Computed values

PET-MAD, on a structure that it relaxed and DFT didn't run on (10-10)-oriented hexagonal Pt2PbSn surface (P-6m2) finished: adsorption energy of C by a learned potential, which relaxed the structure = 3.90 eV, adsorption energy of CH3 by a learned potential, which relaxed the structure = 0.47 eV, adsorption energy of C less that of CH3 by a learned potential, which relaxed the structure = 3.43 eV
PET-MAD, on a structure that it relaxed and DFT didn't run on (110)-oriented half-Heusler TiNiSb surface finished: adsorption energy of C by a learned potential, which relaxed the structure = 2.63 eV, adsorption energy of CO by a learned potential, which relaxed the structure = -1.97 eV, adsorption energy of C less that of CO by a learned potential, which relaxed the structure = 4.60 eV
learned potential, on a structure that it relaxed and DFT didn't run on (10-13)-oriented hexagonal ReNi2P3 surface (P-6m2) finished: adsorption energy of C by a learned potential, which relaxed the structure = 2.17 eV, adsorption energy of O by a learned potential, which relaxed the structure = -0.09 eV, adsorption energy of C less that of O by a learned potential, which relaxed the structure = 2.26 eV
PET-MAD, on a structure that it relaxed and DFT didn't run on TbCo2Ge2 (I4/mmm), (001) surface finished: adsorption energy of C by a learned potential, which relaxed the structure = 3.15 eV, adsorption energy of CH3 by a learned potential, which relaxed the structure = 0.30 eV, adsorption energy of C less that of CH3 by a learned potential, which relaxed the structure = 2.86 eV
learned potential, on a structure that it relaxed and DFT didn't run on (10-13)-oriented hexagonal WNi2P3 surface (P-6m2) finished: adsorption energy of C by a learned potential, which relaxed the structure = 1.89 eV, adsorption energy of O by a learned potential, which relaxed the structure = -0.46 eV, adsorption energy of C less that of O by a learned potential, which relaxed the structure = 2.34 eV
learned potential, on a structure that it relaxed and DFT didn't run on (121)-oriented tetragonal Ni4Sb surface (I4/m) finished: adsorption energy of C by a learned potential, which relaxed the structure = 2.16 eV, adsorption energy of O by a learned potential, which relaxed the structure = 0.25 eV, adsorption energy of C less that of O by a learned potential, which relaxed the structure = 1.91 eV
learned potential, on a structure that it relaxed and DFT didn't run on (10-12)-oriented hexagonal LaPdAs surface (P6_3/mmc) finished: adsorption energy of C by a learned potential, which relaxed the structure = 3.31 eV, adsorption energy of CH3 by a learned potential, which relaxed the structure = 0.21 eV, adsorption energy of C less that of CH3 by a learned potential, which relaxed the structure = 3.11 eV
learned potential, on a structure that it relaxed and DFT didn't run on LaB2C2 (P4/mbm), (001) surface finished: adsorption energy of C by a learned potential, which relaxed the structure = 3.55 eV, adsorption energy of O by a learned potential, which relaxed the structure = -0.67 eV, adsorption energy of C less that of O by a learned potential, which relaxed the structure = 4.22 eV